1. rock-salt magnesium oxide, H_i center, charge 0, spin 1/2, about Td symmetry, nucleus: Mg with 1 H at 1.87 Å and 6 O at 2.08 to 2.19 Å, 1.87 Å from the atom with the most spin, mean of 4 alike: HSE (remark: this charge is never the stable one; the isotropic part lacks core polarization) principal value of A(²⁵Mg) with the lowest magnitude 0.53 MHz, ²⁵Mg A-tensor eigenvalue ranked second by absolute value 2.71 MHz, largest-magnitude ²⁵Mg A-tensor eigenvalue 2.71 MHz